Computed values

crystal & case & method & remark & binding energy referenced to interstitial hydrogen 8.5 Å inside the silicon (positive when bound, Fermi level at the silicon valence band edge) [eV] & BE vs. interstitial H at depth 8.5 Å in Si (E_F at Si midgap, positive = bound) [eV] \\
\hline
S on Si's site with added H near the interface of Si3N4 on Si(001) & 3.3 Å into the Si from interface 1 & DFT (r2SCAN) & one site in one model; not checked against measurements & 0.70 & 1.45 \\